First-principles data

Task: estimate the rigid-ion Morse (force field) result for Sc2SiGeO7 (Cm).
Answer: mean atomic volume 12.1 Å3/atom

Q: What does DFT (PBEsol) give for In3GaSb4 (P-43m)?
A: The mean atomic volume is 33.1 Å3/atom.

Q: What does PET-OMAD-S+D3(BJ) (machine-learned potential) give for Sc2InAlN4 (C2/m)?
A: The mean atomic volume is 10.6 Å3/atom.

Q: What does PET-OMat-S (machine-learned potential) give for Ti2AgAl3 (Cmmm) (-1.5% biaxial strain in the (010) plane)?
A: The mean atomic volume is 16.0 Å3/atom.